1. LaHg3Al (space group No. 107): DFT-HSE06 density of states within about 0.2 eV of the Fermi level 0.340 states/eV per atom, shear modulus (Hill average) 33.38 GPa, Young's modulus (Hill average) 86.31 GPa, elastic constant C11 113.3 GPa, elastic constant C12 37.46 GPa, elastic constant C13 54.47 GPa
2. CsAgPo (space group No. 129): DFT-r2SCAN formation energy -0.62 eV/atom
3. Pd3Ag (space group Pm-3m): DFT (LDA) (remark: doubtful) mean Fermi velocity 3.042 10⁵ m/s
4. MgAg2TiSe4 (space group No. 82): HISS theoretical band gap 2.51 eV